- out-diffusion of oxygen at the (100) face of rhodium, the most weakly bound atom of an adsorbed layer of 10.4 O atoms/nm² (6 per cell), with the others left on the surface, from its most stable site up to 2.15 Å deep to that on the surface: RPBE + harmonic transition-state theory on rescaled rev-vdW-DF2 geometries and vibrations (remark: not checked against measurements; the layer reconstructs the surface, and other reconstructions may be lower) lg(k/s⁻¹) at 200 °C 10.9, lg(k/s⁻¹) at 300 °C 11.3, lg(k/s⁻¹) at 400 °C 11.5
- inward N diffusion at Ir(111), the most weakly bound atom of an adsorbed layer of 10.3 N atoms/nm² (6 per cell), with the others left on the surface, from its most stable site up to 2.15 Å deep to that 2.15 to 4.3 Å deep: rev-vdW-DF2 + harmonic transition-state theory (remark: not checked against measurements) lg(k/s⁻¹) at 200 °C -10.2, lg(k/s⁻¹) at 300 °C -6.1, lg(k/s⁻¹) at 400 °C -3.2